compound; symmetry; case; method; remark; highest optical phonon frequency at Γ [cm⁻¹]
Bi2SO6; Cmce; -; MACE-MPA-0 (machine-learned potential); without LO-TO splitting; 967
Mg3BN3; P4/mmm; biaxial ε∥ = +1.5%, (100) plane; HSE; without LO-TO splitting; 1772
VFeCoPd; Pmmm; -; GGA-PBEsol; "doubtful; without LO-TO splitting"; 259
LaAg5; F-43m; -; PET-OMAD-S (machine-learned potential); without LO-TO splitting; 232
Pd9NiSn2; P4/mmm; -; PET-OMat-S (machine-learned potential); without LO-TO splitting; 204
CoNi3Fe4; R3m; -; EAM (force field); without LO-TO splitting; 296
Pt4PdCo7; P-1; -; PET-OMat-S (machine-learned potential); without LO-TO splitting; 238
La2Ag3Pd; Pmm2; -; SevenNet-0 (machine-learned potential); without LO-TO splitting; 163
ZrCoNi; Cmcm; -; EAM (force field); without LO-TO splitting; 316
Pt3Cu4Sn; C2/m; -; PET-OMat-S (machine-learned potential); without LO-TO splitting; 211
Mn2AlAu; P4/mmm; -; PET-OMat-S (machine-learned potential); without LO-TO splitting; 280
TaIr2Co; Ama2; -; GGA-PBEsol; without LO-TO splitting; 241
Li2MgY3S6; C2/m; -; HSE; without LO-TO splitting; 302
Rb2NaZnF6; Fm-3m; -; r²SCAN; without LO-TO splitting; 453
Pt3Te2; R32; -; GGA-PBEsol; without LO-TO splitting; 188
ScIrPdB2; I-4m2; -; MACE-MPA-0 (machine-learned potential); without LO-TO splitting; 502